With PBEsol, we obtain for V11Pt(001) [#71] (12.4 Å film) a vacuum work function of 4.8 eV.
With HISS, we obtain for Y2Cu2GeSn(11-20) [#156] (6.5 Å film) a vacuum work function of 4.2 eV.
With PBEsol, we obtain for Ca2Pd6Ga(001) [#12] (5.9 Å film) (remark: doubtful) a vacuum work function of 5.0 eV.
With HSE06, we obtain for Zr8N3O2(110) [#12] (16.5 Å film) a vacuum work function of 3.0 eV.
Calculations on Pt5Al(10-10) [#189] (8.3 Å film) with HSE06 yield a vacuum work function of 5.4 eV.
With r2SCAN+SOC, we obtain for Hf2ZnIn(110) [#123] (10.7 Å film) a vacuum work function of 4.1 eV.
Calculations on CoFe(110) [#221] (4.0 Å film) with r2SCAN yield a vacuum work function of 4.7 eV.
Calculations on PtAg3(311) [#221] (3.6 Å film) with optB88-vdW yield a vacuum work function of 4.6 eV.
Calculations on ZrAg2In(110) [#225] (7.1 Å film) with r2SCAN yield a vacuum work function of 4.4 eV.
Calculations on ScAuAg(110) [#123] (9.9 Å film) with r2SCAN yield a vacuum work function of 4.1 eV.
Calculations on La4Ag3Sn(100) [#139] (10.8 Å film) with PBEsol yield a vacuum work function of 2.9 eV.
Calculations on PdTeI(001) [#131] (11.2 Å film) with PBEsol yield a vacuum work function of 5.3 eV.
Calculations on MgIn2(001) [#15] (13.7 Å film) with HSE06 yield a vacuum work function of 3.9 eV.
With PBEsol, we obtain for Ca3Mg4(0001) [#176] (8.2 Å film) a vacuum work function of 3.3 eV.
Calculations on Zr2AlSi2(100) [#71] (5.8 Å film) with HSE06 yield a vacuum work function of 4.3 eV.
With LDA, we obtain for the (010) surface of CrSi2 [Fddd] (9.5 Å film) a vacuum work function of 5.0 eV. Experiment gives CrSi2 (C40, P6222) a work function of 3.9 eV.
Calculations on YScSe2(10-10) [#164] (9.9 Å film) with r2SCAN+SOC yield a vacuum work function of 3.5 eV.
With r2SCAN+SOC, we obtain for TaV4Mo5(110) [#123] (8.7 Å film) a vacuum work function of 4.6 eV.
With PBEsol, we obtain for the (001) surface of Rh5Pt2 [I4/mmm] (13.4 Å film) a vacuum work function of 5.7 eV.
Calculations on Ca2LaY(110) [#99] (5.3 Å film) with MS-PBEl yield a vacuum work function of 2.6 eV.
With MVS, we obtain for TiVGe(001) [#129] (14.0 Å film) a vacuum work function of 3.2 eV.
Calculations on Pd2Ni(100) [#139] (5.4 Å film) with PBEsol yield a vacuum work function of 4.9 eV.
Calculations on epsilon-Au3In(001) (15.4 Å film) with HSE06 yield a vacuum work function of 4.6 eV.
Calculations on YPdAs(100) [#62] (6.9 Å film) with r2SCAN+D3(BJ)-ATM yield a vacuum work function of 2.5 eV.
Calculations on SnGe4C(100) [#119] (7.6 Å film, hydrogen-capped) with r2SCAN+SOC yield a vacuum work function of 4.0 eV.
With HSE06, we obtain for Sc2ZrIn(100) [#139] (13.1 Å film) a vacuum work function of 3.5 eV.
Calculations on Mg4YAg(001) [#51] (7.6 Å film) with PBEsol yield a vacuum work function of 3.5 eV.
With r2SCAN, we obtain for a film with its surfaces parallel to the (10-11) planes of zirconium boride (ZrB2) (about 13 Å thick) a vacuum work function of 4.1 eV.
Calculations on TaRuCoGa(110) [#216] (6.4 Å film) with PBEsol yield a vacuum work function of 4.7 eV.
With HSE06, we obtain for Pd7Cu4Ga(10-10) [#164] (7.3 Å film) a vacuum work function of 4.9 eV.
Calculations on Y5Au4Al(110) [#123] (7.5 Å film) with r2SCAN+SOC yield a vacuum work function of 3.4 eV.
Calculations on the (10-10) surface of Fe2Ge [P-62m] (17.1 Å film) with PBEsol yield a vacuum work function of 4.8 eV.